Computed values

Co1 Ga3 (P42/mnm, No. 136), uniaxial [100] strain of -2% by PBE → c lattice constant 6.539 Å, volumetric mass density 7.034 g/cm3, mean distance to the closest neighbouring atom 2.366 Å, min. Ga–1NN distance 2.345 Å, largest Ga–ligand distance in the first coordination shell 2.908 Å, average strain perpendicular to the loading direction 0.593 % [expt.: unstrained Co1 Ga3 (Co1 Ga3 type, tP16, P42/mnm): a = 6.26, c = 6.48 Å]
Cu3 S1 Se3 Ta1 (R3m, No. 160), (11-20)-plane biaxial strain: +1% by PBEsol → c lattice constant 9.899 Å, volumetric mass density 6.108 g/cm3, mean distance to the closest neighbouring atom 2.356 Å, min. S–1NN distance 2.304 Å, largest S–ligand distance in the first coordination shell 2.311 Å, relative change in the (11-20) interplanar spacing -0.628 %
ZrNbN2 (P4/mmm), +0.75% uniaxial strain along [100] by PBE → c lattice constant 4.511 Å, volumetric mass density 7.674 g/cm3, mean distance to the closest neighbouring atom 2.256 Å, min. Nb–1NN distance 2.256 Å, largest Nb–ligand distance in the first coordination shell 2.256 Å, average strain perpendicular to the loading direction -0.228 %
Ag4VO4 (I-4), -0.5% biaxial strain in the (100) plane by PBEsol → c lattice constant 4.221 Å, volumetric mass density 7.059 g/cm3, mean distance to the closest neighbouring atom 1.953 Å, min. Ag–1NN distance 2.227 Å, largest Ag–ligand distance in the first coordination shell 2.391 Å, relative change in the (100) interplanar spacing 0.633 %